Calculated properties

Compound & Theory & Mean coordination \\
\hline
amorphous In0.17Sb0.13Se0.7 & r2SCAN+rVV10 & 2.800 \\
amorphous Sb0.24Se0.76 & r2SCAN+rVV10 & 2.260 \\